Simulation summary

crystal	space group	case	functional	remark	result	measured
AlBN2	Cm	(010) surface, 4.1 Å film	DFT-PBE	-	electron affinity (EA) 3.57 eV	-
monoclinic La2O3	C2/m, no. 12	neutral native La interstitial, under -2.4% of biaxial strain in the (10-10) plane, 30-atom cell, O-rich	DFT (LDA)	-	formation enthalpy 14.07 eV	-
In4TeSeS2	-	neutral Te-on-S antisite (site 1 of 2) in a sheet, 32-atom cell	PBE+D3(BJ)	doubtful	E_vac − E_VBM 5.74 eV	-
monoclinic FeTi2S4	C2/m, no. 12	(001) slab, 15.0 Å film	DFT-PBEsol	doubtful	theoretical band-gap energy 0.00 eV	-
CaZnHf2O4F4	Cm	-	DFT-PBEsol	-	theoretical band-gap energy 3.99 eV	-
PdTaNbSe6	Cm	-	PET-OMAD-S (machine-learned potential)	doubtful: it includes the strain energy of another functional's geometry	formation energy -0.69 eV atom⁻¹	-
rhombohedral CsKGe2I6	R3m, no. 160	-	DFT-r2SCAN	-	m_h* (harmonic average over directions) 0.193 m₀; Γ-point frequency of the computational cell's topmost phonon branch 172.2 cm-1	-
trigonal CaLa3Sn2	P-3m1, no. 164	-	DFT-PBE	-	V/N 32.1 Å³ per atom	-
orthorhombic Ta2O5	Pmmn, no. 59	(010) slab, 19.5 Å film	DFT-PBEsol	-	electron affinity (EA) 4.73 eV	Ta2O5 (phase not stated): electron affinity = 3.3 eV
monoclinic MgHgI4	P21/m, no. 11	neutral I vacancy defect (site 3 of 4), 24-atom cell	PBE+D3(BJ)	-	average outward displacement of the defect's nearest neighbors 1.624 angstrom; largest displacement of a host atom 2.102 angstrom	-
tetragonal YSc2N3	I4/mmm, no. 139	-	PET-OMAD-S (machine-learned potential)	-	formation energy -1.96 eV atom⁻¹	-
orthorhombic CaSnO3	Pnma, no. 62	(001) slab, 8.4 Å film	DFT-PBE	-	surface energy 1.13 J/m^2	-
tetragonal SnGe2N4	I-42d, no. 122	-	DFT-r2SCAN	-	one-third of the trace of the high-frequency dielectric tensor 5.840; isotropically averaged refractive index n(λ → ∞) 2.417	-
AlGaN2	P3m1	(11-20) surface, 6.3 Å film	HSE06@PBE	-	electron affinity (EA) 3.32 eV	-
orthorhombic TaNbC2	Pmma, no. 51	Sn incorporated on the Nb sublattice, 1 in 8	DFT-PBEsol	-	ΔE_sub 5.65 eV	-
Ga2Al3As5	-	(100) thin film, about 8 Å thick ({110} on the underlying cubic axes)	DFT-PBEsol	-	electron affinity (EA) 4.13 eV	-